Simulation summary

According to GGA-PBEsol, the (10-10) surface of NiAs-type VP in P63/mmc (8.0 Å film) has an electronic DOS in a window of about ±0.2 eV centered on the Fermi energy of 0.884 states/eV per atom.
At the r²SCAN level, a (11-20) slab of NiCuAl3 in P-3m1, #164 (8.1 Å thick) (remark: doubtful) shows an electronic DOS in a window of about ±0.2 eV centered on the Fermi energy of 0.342 states/eV per atom.